DFT results

SrMg$_2$H$_6$ [P$\bar{3}$1m, #162], (11$\bar{2}$0) biaxial strain, ε = -0.75%
functional: HSE
lowest q = 0 optical phonon frequency ν$_{opt}$ (minus sign if imaginary): 108.7 cm^-1

Sc2AgGa3 [P3m1], on the lattice of Sc2CuGa3
functional: HISS
computed bandgap energy: 0.0 eV

Au$_2$Ag$_2$SnSb [R3m, #160]
functional: PET-OMAD-S (machine-learned potential)
lowest q = 0 optical phonon frequency ν$_{opt}$ (minus sign if imaginary): 32.00 cm^-1

NbLiCu4 [F-43m]
functional: HSE
remark: without LO-TO splitting
highest Γ-point phonon frequency: 363 cm^-1